molybdenum(V) fluoride [C2/m, No. 12]; LDA; spin magnetic moment of Mo: 0.36 μ_B
monoclinic molybdenum(IV) oxide; vdW-DF3-opt2; spin magnetic moment of Mo: 0.00 μ_B
potassium red bronze (KMo3O9); r²SCAN+U; spin magnetic moment of Mo: 0.18 μ_B
GaMo4S8 [F-43m], on the r2SCAN structure; PBEsol with its own U and V; spin magnetic moment of Mo: 0.59 μ_B
molybdenum(III) bromide [Pmmn, No. 59]; PBE; spin magnetic moment of Mo: 1.60 μ_B
delta-molybdenum mononitride [P63mc, No. 186]; SCAN; spin magnetic moment of Mo: 0.00 μ_B
dimolybdenum trisulfide [P21/m, No. 11]; LDA; spin magnetic moment of Mo: 0.00 μ_B
Mo2N [I41/amd]; AM05; spin magnetic moment of Mo: 0.00 μ_B